Simulation summary

A dilute Ag solute in Nb3Ga2 (space group P4/mbm) was studied in r2SCAN meta-GGA, where its ΔH_sol(Ag on Nb site) equals 1.00 eV, its E_sol(Ag_Nb) at the solubility limit equals 1.00 eV, its change in supercell volume on replacing one niobium atom with silver equals 0.3 Å3 and its Ag_Nb–vacancy binding energy equals 0.61 eV.